First-principles data

We ran SCAN on TiRuSi [P-62m] and found that its DOS within ~0.2 eV of E_F is 0.562 states/eV per atom.
We ran DFT (PBEsol) on orthorhombic Lu₂RhCuGe₄ [Amm2, No. 38] (uniaxial strain ∥ [010]: -2%) and found that its DOS within ~0.2 eV of E_F is 0.295 states/eV per atom, its strain energy is 1.557 meV per atom and its uniaxial normal stress (compression negative) is -1.498 GPa.
We ran HSE06+D3(BJ) on trigonal Sn₃S₄Te₂ [P3m1, No. 156] ((0001) biaxial strain, ε_∥ = +2%, ε_⊥ = 0) and found that its DOS within ~0.2 eV of E_F is 0.098 states/eV per atom.
We ran HSE06 hybrid DFT on tetragonal HgCdTeSe [P4/mmm, No. 123] and found that its DOS within ~0.2 eV of E_F is 0.225 states/eV per atom and its average Fermi velocity is 8.325 10⁵ m/s.
When monoclinic Hf₂TiTe₆ [C2/m, No. 12] is calculated with HSE06+D3(BJ), the DOS within ~0.2 eV of E_F is 0.138 states/eV per atom.
We ran DFT (PBEsol) on orthorhombic ScSbSTe₂ [Imm2, No. 44] and found that its DOS within ~0.2 eV of E_F is 0.469 states/eV per atom.
When cubic NbV₄Co [F4̄3m, No. 216] is calculated with DFT (PBEsol), the DOS within ~0.2 eV of E_F is 1.252 states/eV per atom, the spin polarisation in the vicinity of the Fermi level is 4.96 %, the modulus of rigidity (Hill average) is 59.34 GPa, the VRH Young's modulus is 160.5 GPa, the second-order elastic constant C11 is 254.0 GPa and the second-order elastic constant C12 is 144.5 GPa.
We ran DFT (PBEsol) on hexagonal W₂Ir₃Co₃ [P6̄m2, No. 187] (+0.75% isotropic strain within the (112̄0) plane) and found that its DOS within ~0.2 eV of E_F is 0.714 states/eV per atom, its spin polarisation in the vicinity of the Fermi level is 11.00 %, its maximum atom-resolved spin moment is 0.572 Bohr magnetons, its strain energy is 2.900 meV per atom and its mean biaxial stress (tension positive) is 4.867 GPa.
When tetragonal Mn₂GeAl [P4/mmm, No. 123] is calculated with DFT (PBEsol), the DOS within ~0.2 eV of E_F is 1.050 states/eV per atom, the average Fermi velocity is 2.382 10⁵ m/s, the spin polarisation in the vicinity of the Fermi level is -81.26 %, the maximum atom-resolved spin moment is 1.296 Bohr magnetons, the spin-orbit-induced magnetic anisotropy energy (positive for an easy axis) is -0.043 meV per atom and the magnetocrystalline anisotropy constant K (K > 0 for an easy axis) is -0.568 MJ/m³.
We ran DFT (PBEsol) on famatinite-type Cu₃SbSe₄ (uniaxial strain ∥ [001]: -1%) and found that its DOS within ~0.2 eV of E_F is 0.328 states/eV per atom, its strain energy is 0.348 meV per atom and its uniaxial normal stress (compression negative) is -0.379 GPa.
We ran r2SCAN meta-GGA on NiAs-type ScTe (uniaxial strain ∥ [112̄0]: -0.8%) and found that its DOS within ~0.2 eV of E_F is 0.771 states/eV per atom, its strain energy is 0.253 meV per atom and its uniaxial normal stress (compression negative) is -0.535 GPa.
We ran DFT-LDA on trigonal ReCl₆ [P3̄1m, No. 162] (+2% isotropic strain within the (0001) plane) and found that its DOS within ~0.2 eV of E_F is 0.828 states/eV per atom, its maximum atom-resolved spin moment is 0.000 Bohr magnetons and its spin polarisation in the vicinity of the Fermi level is 11.25 %.
When orthorhombic TaNi₂B₄ [Immm, No. 71] (under an applied pressure of 1.5 GPa) is calculated with r2SCAN meta-GGA, the DOS within ~0.2 eV of E_F is 0.366 states/eV per atom.
We ran vdW-DF on orthorhombic WTaTe₄ [Cmm2, No. 35] (lattice parameters set to WTiTe₄ values) and found that its DOS within ~0.2 eV of E_F is 0.551 states/eV per atom.
We ran r2SCAN meta-GGA on tetragonal Sc₅IrIn₄ [P4/mmm, No. 123] ((001) biaxial strain, ε_∥ = +1%, ε_⊥ = 0) and found that its DOS within ~0.2 eV of E_F is 0.747 states/eV per atom, its strain energy is 1.691 meV per atom and its mean biaxial stress (tension positive) is 1.525 GPa.
We ran WC on SrPdPb3 [I4mm] (on the lattice of SrPdSn3) (remark: doubtful) and found that its DOS within ~0.2 eV of E_F is 0.323 states/eV per atom.
We ran optB86b-vdW on hexagonal Nb₄B₂TiSe [P6̄m2, No. 187] and found that its DOS within ~0.2 eV of E_F is 0.732 states/eV per atom.
We ran DFT-LDA on orthorhombic WMoRuNi [Pmm2, No. 25] and found that its DOS within ~0.2 eV of E_F is 0.962 states/eV per atom and its average Fermi velocity is 3.447 10⁵ m/s.
We ran DFT (PBEsol) on cubic MgLa₃O [Pm3̄m, No. 221] (under uniaxial strain of +2% in the [001] direction, other dimensions fixed) and found that its DOS within ~0.2 eV of E_F is 0.785 states/eV per atom, its strain energy is 3.148 meV per atom and its uniaxial normal stress (compression negative) is 1.992 GPa.
We ran DFT (PBEsol) on orthorhombic VHf₂TaSi₄ [Pmmm, No. 47] (under an applied pressure of 3 GPa) and found that its DOS within ~0.2 eV of E_F is 0.500 states/eV per atom.
We ran r2SCAN+rVV10 on hexagonal Ta₄Ni₃ [P6/mmm, No. 191] and found that its DOS within ~0.2 eV of E_F is 0.832 states/eV per atom.
We ran SCAN+rVV10 on trigonal TiV₂SSe₅ [P3m1, No. 156] and found that its DOS within ~0.2 eV of E_F is 0.425 states/eV per atom, its spin polarisation in the vicinity of the Fermi level is 71.52 % and its maximum atom-resolved spin moment is 1.363 Bohr magnetons.
When tetragonal Mg₂ZrTiIr₂Zn₂ [P4̄m2, No. 115] is calculated with r2SCAN meta-GGA, the DOS within ~0.2 eV of E_F is 0.655 states/eV per atom, the modulus of rigidity (Hill average) is 52.11 GPa, the VRH Young's modulus is 139.3 GPa, the second-order elastic constant C11 is 228.0 GPa, the second-order elastic constant C12 is 71.47 GPa and the second-order elastic constant C13 is 123.7 GPa.
We ran r2SCAN meta-GGA on TaRu7 [Fm-3m] and found that its DOS within ~0.2 eV of E_F is 0.899 states/eV per atom.